According to r²SCAN+rVV10, Pt4GeSi in P-6m2 has an E_form of -0.31 eV/atom. According to MACE-MPA-0 (machine-learned potential), Si2GeO6 in C222 has an E_form of -2.55 eV/atom. At the PBE level, NbP in P-6m2 shows an E_form of -1.04 eV/atom. At the PBEsol level, K3BiCl6 in Fm-3m shows an E_form of -1.55 eV/atom. At the PBEsol level, ZrNb2H4 in I4_1/a (remark: doubtful: it includes the strain energy of another functional's geometry) shows an E_form of -0.48 eV/atom. According to r²SCAN, Zn2TeSe in P3m1 has an E_form of -0.68 eV/atom. According to LDA, SiO2 in P6222 (remark: doubtful: it includes the strain energy of another functional's geometry) has an E_form of -3.03 eV/atom. In experiments on SiO2 (alpha, P3121), the formation enthalpy is -910.94 kJ/mol (298 K). According to PBEsol, ScTi3N4 in Cmmm has an E_form of -2.00 eV/atom. According to PET-OMat-S (machine-learned potential), AlB2-type TaB2 has an E_form of -0.64 eV/atom. Experiment gives TaB2 (P6/mmm) a formation enthalpy of -209.2 kJ/mol, or -0.72274 eV/atom (298 K). According to PBE+D3(BJ), In2GaP2As in P3m1 has an E_form of -0.23 eV/atom. At the PBEsol level, KLiTaNbO6 in R3 (remark: doubtful: it includes the strain energy of another functional's geometry) shows an E_form of -2.66 eV/atom. According to r²SCAN, Pb2SSe in P4/mmm (remark: doubtful: it includes the strain energy of another functional's geometry) has an E_form of -0.66 eV/atom. According to PBEsol, TaNbMo2P4 in Pmm2 (remark: doubtful: it includes the strain energy of another functional's geometry) has an E_form of -0.89 eV/atom. At the vdW-DF level, Pd3PtGe2Ga2 in Pm (remark: doubtful: it includes the strain energy of another functional's geometry) shows an E_form of -0.34 eV/atom. At the PBE level, OsSeTe in Pmn2_1 shows an E_form of -0.10 eV/atom. According to PBEsol, NiCo2Se4 in Fd-3m has an E_form of -0.40 eV/atom.